Compound & Space group & System & Theory & Result & expt. \\
\hline
rutile HfO2 & - & - & HSE06@PBE & calculated band gap 5.74 eV & HfO2 (phase not stated): band gap = 6.0 eV \\
W2MoO9 & P-3m1, No. 164 & -1.2% biaxial strain in the (11-20) plane & HSE06@PBE & calculated band gap 1.92 eV & - \\
Ga2Al5As7 & C2, No. 5 & -1.5% biaxial strain in the (100) plane & PET-OMat-S+D3(BJ) (machine-learned potential) & energy relative to the unstrained cell 3.737 meV/atom; mean in-plane stress, positive in tension -1.791 GPa & - \\
BiTeCl & P63mc, No. 186 & - & PET-MAD-S 1.6+D3(BJ) (machine-learned potential) & lowest optical phonon at the zone centre (negative if imaginary) 20.25 cm⁻¹ & - \\